Simulation summary

pseudomorphic Ag overlayer on clean cubic TaN(100) by r2SCAN+rVV10 (remark: this method missed its lab check on wetting; a soft, vacancy-free slab, unlike the real crystal; the slab's layers can slide, which moves energies by 0.2 eV) => incremental formation energy per atom of layer 3 vs. unstrained bulk metal 0.02 eV
Ga-substituted polar orthorhombic Hf0.5Zr0.5O2 with Ga on 6.25% of cation sites and 1.56% of the O sites vacant to compensate it, single-domain (001) epitaxial film at -2% in-plane biaxial strain, single Hf15Zr15Ga2O63 SQS, 1 ∥ long axis, 3 ∥ polarization defined relative to the fluorite phase by DFT (PBEsol) (remark: not checked against measurements) => e33 piezoelectric coefficient -0.34 C m⁻², e31 piezoelectric coefficient -0.22 C m⁻², e32 piezoelectric coefficient -1.57 C m⁻², e15 piezoelectric coefficient 0.07 C m⁻², e24 piezoelectric coefficient 1.04 C m⁻²
free-standing (001) slab of tetragonal (P42/nmc) HfO2 with 6 cation layers, indexing cell 3.6 Å × 3.6 Å × 5.2 Å, H2O uptake of 4 per 25 Å² per side by PBEsol on r2SCAN+rVV10 geometries (remark: the same calculation in r2SCAN+rVV10 missed its lab check; the film left that phase as it relaxed, and what it became depends on the search) => ΔE_ads per H2O vs. the bare slab (exothermic if negative) -1.120 eV
Ir (#225), Ru substituting for Ir at the (111) coherent twin boundary by DFT (r2SCAN) (remark: this method missed its lab check) => change in fault energy per 1% of sites, estimated for a dilute random solid solution -3.0 mJ/m²
Ni3Ga (#221), superlattice intrinsic stacking fault (SISF) on (111), fault vector 1/3[-1-12] by PBEsol on r2SCAN geometries (remark: the same calculation in r2SCAN missed its lab check) => planar fault energy -28.3 mJ/m²
NH2 adsorbed on a clean amorphous InGaZnO4 surface, molecular adsorption, coverage 0.86 nm⁻² by r2SCAN+rVV10 (remark: the gap nearly closes, so it's sensitive to the cell and method; one small patch, and a learned potential made the glass) => shortest N_ads–Zn_surf bond distance 1.99 Å, largest change in nitrogen-hydrogen bond length on adsorption -0.011 Å
gas-phase reaction Ge(NH2)4 → Ge(NH2)3 + NH2 by CCSD(T)//PBE0-D3(BJ) (remark: not checked against measurements) => enthalpy of bond dissociation at 298 K 375.2 kJ mol⁻¹
gaseous ZrCl, name: zirconium monochloride by B2GP-PLYP-D3(BJ)//ωB97X-D3(BJ) (remark: not checked against measurements; a ground state's spin is unsure; spin-contaminated) => vertical EA 1.03 eV, EA_adiab 1.08 eV